Calculated properties

GAM predicts that Sn on the Ga site in GaZr2Sb3 [P-4m2] (sublattice concentration 1/4) has a density of states within about 0.4 eV of the Fermi energy of 0.394 states/eV per atom.
DFT (PBEsol) gives Sn2In3RhSr3 [P31m] (remark: doubtful: the average over energy may be far from the value at the Fermi level itself, and can even change the other way) a density of states within about 0.4 eV of the Fermi energy of 0.533 states/eV per atom.
DFT (LDA) predicts that a neutral Cu vacancy in Cu4CsS3 [P4/mmm] (32-atom supercell) has a density of states within about 0.4 eV of the Fermi energy of 0.544 states/eV per atom.
rVV10 gives Mo3TiSe8 [P-6m2] a density of states within about 0.4 eV of the Fermi energy of 0.203 states/eV per atom.
DFT (r2SCAN) predicts that Zr on the La site in PdLa [Pnma] (dopant: Zr, 12.5%) has a density of states within about 0.4 eV of the Fermi energy of 0.728 states/eV per atom.
DFT (LDA) gives Mn on the Mo site in MoNb3 [Fm-3m] (sublattice concentration 1/8) a density of states within about 0.4 eV of the Fermi energy of 1.084 states/eV per atom.
r2SCAN+rVV10 predicts that a neutral Co vacancy in CoFe [P-6m2] (36-atom cell) has a density of states within about 0.4 eV of the Fermi energy of 0.926 states/eV per atom, a near-EF spin polarization of -71.50 %, a net spin magnetisation per cell of 79.61 μ_B and a largest local magnetic moment (spin contribution) of 2.802 μ_B.
hybrid DFT (HSE06) gives a neutral O interstitial in Ti5V8 [R-3m] (52-atom cell) a density of states within about 0.4 eV of the Fermi energy of 0.987 states/eV per atom.
DFT (r2SCAN) predicts that As substituting for Ru in Ru2Al3 [I4/mmm] (25% As) has a density of states within about 0.4 eV of the Fermi energy of 0.205 states/eV per atom.
r2SCAN+SOC predicts that K on the Na site in Au3LiNa2 [P6_3/mmc] (sublattice concentration 1/12) has a density of states within about 0.4 eV of the Fermi energy of 0.248 states/eV per atom.
vdW-DF-cx predicts that a neutral native Ga interstitial in GaPd5Y [P4/mmm] (28-atom supercell) has a density of states within about 0.4 eV of the Fermi energy of 0.239 states/eV per atom.
hybrid DFT (HSE06) gives a neutral Zr vacancy (next to 3 C and 3 N) in Zr3Hf3C4N2 [P-3m1] (36-atom supercell) a density of states within about 0.4 eV of the Fermi energy of 0.105 states/eV per atom.
hybrid DFT (HSE06) gives a neutral Al vacancy (site 1 of 2) in Al2PtBa [R3m] (32-atom supercell) a density of states within about 0.4 eV of the Fermi energy of 0.547 states/eV per atom.
r2SCAN+rVV10 gives a neutral H interstitial in WMo2VSe8 [Pmm2] (24-atom cell) a density of states within about 0.4 eV of the Fermi energy of 0.231 states/eV per atom.
DFT (r2SCAN) predicts that Hf substituting for Ti in Ti2WGe2 [P4/mbm] (1 in 12) has a density of states within about 0.4 eV of the Fermi energy of 0.401 states/eV per atom.
optB88-vdW predicts that Ni on the Si site in Ru2Si [Pnma] (sublattice concentration 1/8) has a density of states within about 0.4 eV of the Fermi energy of 0.899 states/eV per atom.
DFT (LDA) predicts that Pb4Ag [Ccce] has a density of states within about 0.4 eV of the Fermi energy of 0.479 states/eV per atom.
hybrid DFT (HSE06) gives neutral Ti on the Sr site (site 2 of 2) in Ti2NbSr3O9 [P-3m1] (30-atom supercell) a density of states within about 0.4 eV of the Fermi energy of 0.183 states/eV per atom.
DFT (PBEsol) predicts that Sn2Ti3Zr3Si [P-62m] has a density of states within about 0.4 eV of the Fermi energy of 0.644 states/eV per atom, a GH of 69.41 GPa, a modulus of elasticity (Hill average) of 175.7 GPa, a c11 of 218.3 GPa, a c12 of 74.74 GPa and a c13 of 96.21 GPa.
r2SCAN+SOC gives Ag on the Nb site in Au2Nb [P6/mmm] (sublattice concentration 1/9) a density of states within about 0.4 eV of the Fermi energy of 0.386 states/eV per atom.
HSE12 gives Mn on the Fe site in Ni3PtCo3Fe [R-3m] (sublattice concentration 1/4) a density of states within about 0.4 eV of the Fermi energy of 0.256 states/eV per atom, a near-EF spin polarization of -37.52 %, a net spin magnetisation per cell of 50.83 μ_B and a largest local magnetic moment (spin contribution) of 3.991 μ_B.
HISS gives ZnPd3Sr2Si4 [P-4m2] a density of states within about 0.4 eV of the Fermi energy of 0.309 states/eV per atom.
GAM gives Al7Ag2Y3 [C2/m] a density of states within about 0.4 eV of the Fermi energy of 0.369 states/eV per atom.
DFT (LDA) predicts that RhVSb [F-43m] has a density of states within about 0.4 eV of the Fermi energy of 0.985 states/eV per atom, a near-EF spin polarization of 87.26 % and a largest local magnetic moment (spin contribution) of 1.188 μ_B.